AlGaBaSeS₃ (Aem2) was studied in HSE06 hybrid DFT (remark: doubtful: it includes the strain energy of another functional's geometry), where its mixing energy relative to BaGaAlS₄ and BaGaAlSe₄ in the P4/nbm structure equals 4.646 meV per atom.